DFT results

- initially clean asymmetric-dimer Ge(100)-p(2×2) with F added to a coverage of 9.4 × 10¹⁴ atoms/cm², recoil ejection of GeF from the surface, kick along the outward normal to the group GeF as a whole, which has 2 Ge-Ge and 2 Ge-F bonds to the surface and whose Ge lies 1.73 Å below the highest atom, 1.28 nm² cell at 0 K, one trajectory after a recoil of 5.927 eV: r2SCAN molecular dynamics instantaneous restoring force experienced by the GeF moiety at time 150.38 fs 0.50 eV/Å, instantaneous restoring force experienced by the GeF moiety at time 179.8 fs 0.32 eV/Å, instantaneous restoring force experienced by the GeF moiety at time 212.49 fs 0.32 eV/Å
- a-Ga-Zn-O (cation ratio Ga:Zn = 1:1), Ga atom (neighbours O at 1.82, 1.84, 1.90 and 1.95 Å; nearest metal Ga at 3.06 Å; 2.1 Å from the defect) at an O vacancy (charge +2; the missing O was bonded to 2 Ga and 1 Zn; nearest metals Zn at 2.1 Å, Ga at 2.1 Å, Ga at 2.5 Å, Ga at 3.1 Å and Ga at 3.7 Å): LAK ΔSCF on r2SCAN geometries (remark: not checked against measurements; a learned potential made the glass; includes a lasting rearrangement of the glass; without the cell's charged background, about 0.2 eV higher per unit of positive charge) Ga 2p core-level binding energy shift relative to the Ga average in the defect-free film 0.70 eV
- interstitial H near the SiO₂/Si(111) interface, 2.0 Å into the amorphous SiO2 from interface 1, bonded to 1 O at charge +1, bonded to 1 Si at charge -1: r2SCAN (remark: one site in one model; its rebonding leaves an atom further out short of a bond; the defect moves or rebonds away from this site; its depth differs with its charge; the same calculation in HSE06 missed its lab check) Hubbard U of the defect level, U_eff, with q = 0 as the middle charge state 0.64 eV
- bare (110)-oriented Mo, band of the antisymmetric C-H stretch of CH3 bonded to C (4 modes per cell) at the reacting site after the step AlMe2(OiPr) → AlMe(OiPr)* + Me*, 1.1 nm² cell: r2SCAN+rVV10 (remark: the product may have lower forms) average interatomic distance in the bonds that stretch 1.093 angstrom, bond-projected interatomic force constant in Cartesian coordinates 29.8 eV/Å²
- α-Al2O3 [R-3c], Cl on O's site next to Y on Al's site, charge +2, spin 1/2, about C1 symmetry, nucleus: Al with 6 O at 1.84 to 1.98 Å, 1.87 Å from the atom with the most spin: r2SCAN on HSE06 geometries ²⁷Al quadrupolar coupling constant -1.98 MHz, spin density integrated over the atom's Voronoi cell -0.006 electrons
- clean Ge(001)-2×1, reaction SiH2Cl2(g) → SiHCl2* + H* (dissociative adsorption; SiHCl2 goes to the B atom and H to the Ge atom) at the two atoms of one dimer (bare Ge and bare B), 2.56 nm² cell: HSE06-D3(BJ)//r2SCAN+rVV10 (remark: not checked against measurements; one fragment hasn't reached its own site; other bonds change too) reaction energy relative to the separated reactants -1.73 eV
- Ag [Fm-3m], Pb on Ag's site at the coherent twin boundary on (111): RPBE on rescaled r2SCAN geometries (VASP) (remark: not checked against measurements) segregation energy at the site closest to the fault plane (negative = bound) -0.016 eV
- the gas-phase dissociative ionization e⁻ + Cu(nacnac)(CNMe) → Cu(nacnac)⁺ + CNMe + 2 e⁻, CNMe: methyl isocyanide, nacnac: N,N'-dimethyl-2,4-pentanediiminato: r2SCAN-D4//ωB97X-D3(BJ) (remark: not checked against measurements) thermochemical threshold Eth(0 K) 8.50 eV